First-principles data

With SevenNet-0 (machine-learned potential), we obtain for Cs2NaNbOCl5 in I4mm a lowest optical phonon at the zone centre (negative if imaginary) of 11.85 cm⁻¹.

With PET-OMat-S+D3(BJ) (machine-learned potential), we obtain for ordered Mg0.2Hg0.8Se0.2Te0.8 in R3m a lowest optical phonon at the zone centre (negative if imaginary) of 12.53 cm⁻¹.

With GGA-PBEsol, we obtain for ordered Mg0.25Cd0.25Zn0.5O in R3m a lowest optical phonon at the zone centre (negative if imaginary) of 43.82 cm⁻¹.

With MACE-MPA-0 (machine-learned potential), we obtain for BaTaCoO6 in P312 a lowest optical phonon at the zone centre (negative if imaginary) of 35.46 cm⁻¹.

With PET-MAD-S 1.6 (machine-learned potential), we obtain for ZrSi3C2Ge2 in P-4m2 a lowest optical phonon at the zone centre (negative if imaginary) of 52.38 cm⁻¹.

Calculations on LiNbRuSi in F-43m with GAM yield a lowest optical phonon at the zone centre (negative if imaginary) of 264.1 cm⁻¹, a mean electronic relative permittivity of 25.21, a long-wavelength refractive index (mean over directions) of 5.021 and a birefringence (extraordinary less ordinary index) of 0.000.

Calculations on TaPt6Ni2 in C2/m with MACE-MPA-0 (machine-learned potential) yield a lowest optical phonon at the zone centre (negative if imaginary) of 63.62 cm⁻¹.

Calculations on FePdPtAu5 in Pmm2 with EAM (force field) (remark: not the ground state) yield a lowest optical phonon at the zone centre (negative if imaginary) of 63.92 cm⁻¹.

Calculations on C10H6N4O4 in Fmmm (at 0.5 GPa) with HSE06+D3(BJ) yield a lowest optical phonon at the zone centre (negative if imaginary) of 86.93 cm⁻¹.

Calculations on In4Al3P5As2 in R3m with PET-MAD-S 1.6 (machine-learned potential) yield a lowest optical phonon at the zone centre (negative if imaginary) of 32.59 cm⁻¹.

With GGA-PBEsol, we obtain for NaZnCoH6 in P312 (remark: doubtful) a lowest optical phonon at the zone centre (negative if imaginary) of 71.15 cm⁻¹.

With rev-vdW-DF2, we obtain for AuPS2 in Pm a lowest optical phonon at the zone centre (negative if imaginary) of 96.62 cm⁻¹.

Calculations on ZrIr6Al in P4/mmm with MACE-MPA-0 (machine-learned potential) yield a lowest optical phonon at the zone centre (negative if imaginary) of 78.11 cm⁻¹.

With EAM (force field), we obtain for Mg2NiCu3 in R-3m a lowest optical phonon at the zone centre (negative if imaginary) of 82.85 cm⁻¹.

With PET-OMat-S (machine-learned potential), we obtain for W5V2 in I4/mmm a lowest optical phonon at the zone centre (negative if imaginary) of 70.39 cm⁻¹.

With PET-OMat-S (machine-learned potential), we obtain for Fe2Pt2CoNi2 in C2/m a lowest optical phonon at the zone centre (negative if imaginary) of 107.7 cm⁻¹.

With SevenNet-0 (machine-learned potential), we obtain for BaNiO2 in P3121 a lowest optical phonon at the zone centre (negative if imaginary) of 78.74 cm⁻¹.

Calculations on Zr2CdC in P63/mmc with GGA-PBEsol yield a lowest optical phonon at the zone centre (negative if imaginary) of 29.60 cm⁻¹.

Calculations on SrZnSi2O6 in R-3 with GGA-PBEsol yield a lowest optical phonon at the zone centre (negative if imaginary) of 97.23 cm⁻¹, a mean electronic relative permittivity of 3.107, a long-wavelength refractive index (mean over directions) of 1.763 and a birefringence (extraordinary less ordinary index) of -0.059.

Calculations on K2H4SnS2O10 in P-1 with MACE-MPA-0 (machine-learned potential) yield a lowest optical phonon at the zone centre (negative if imaginary) of -39.81 cm⁻¹.

With MACE-MPA-0 (machine-learned potential), we obtain for Eu2In6Cd in P-3m1 a lowest optical phonon at the zone centre (negative if imaginary) of 25.67 cm⁻¹.

With DFT-LDA, we obtain for rhombohedral S in R-3 (at 1 GPa) a lowest optical phonon at the zone centre (negative if imaginary) of 148.4 cm⁻¹.

With MACE-MPA-0 (machine-learned potential), we obtain for AuPd2InSn4 in P-3m1 a lowest optical phonon at the zone centre (negative if imaginary) of 36.19 cm⁻¹.

Calculations on CaGeC2O6 in R-3 with MACE-MPA-0 (machine-learned potential) yield a lowest optical phonon at the zone centre (negative if imaginary) of -110.2 cm⁻¹.

With GGA-PBEsol, we obtain for PtCu6 in R-3 a lowest optical phonon at the zone centre (negative if imaginary) of 118.8 cm⁻¹.

With PET-OMat-S (machine-learned potential), we obtain for Yb2FeH6 in Fm-3m a lowest optical phonon at the zone centre (negative if imaginary) of 117.4 cm⁻¹.

Calculations on SnPt2SeS2 in C2/m with PET-OMat-S (machine-learned potential) yield a lowest optical phonon at the zone centre (negative if imaginary) of 63.54 cm⁻¹.

With MACE-MPA-0 (machine-learned potential), we obtain for CoNi3Mn2 in P3m1 a lowest optical phonon at the zone centre (negative if imaginary) of 69.37 cm⁻¹.

Calculations on TiMo2AlC2 in P63/mmc with GGA-PBEsol yield a lowest optical phonon at the zone centre (negative if imaginary) of 69.92 cm⁻¹.

With HSE, we obtain for K2NaZnF6 in I4/m a lowest optical phonon at the zone centre (negative if imaginary) of -428.6 cm⁻¹.

Calculations on InBiS2 in R-3m with MACE-MPA-0 (machine-learned potential) yield a lowest optical phonon at the zone centre (negative if imaginary) of 37.96 cm⁻¹.

Calculations on CH3N3O2Se in P-1 (at 4 GPa) with PET-OMat-S+D3(BJ) (machine-learned potential) yield a lowest optical phonon at the zone centre (negative if imaginary) of 69.72 cm⁻¹.